DFT results

Crystal	Space group	Functional	Result
cesium potassium gold arsenide (Cs3KAu2As2)	Pm, No. 6	DFT (r2SCAN)	As–neighbour distance averaged over the 2 closest atoms 2.500 angstrom
Sr2Ca2Zn2BiAs3	Cm, No. 8	DFT (r2SCAN)	As–neighbour distance averaged over the 2 closest atoms 2.636 angstrom; Bi–neighbour distance averaged over the 2 closest atoms 2.726 angstrom
Sr4Sn4AsP3	Cm	DFT-PBEsol	As–neighbour distance averaged over the 2 closest atoms 2.485 angstrom; P–neighbour distance averaged over the 2 closest atoms 2.331 angstrom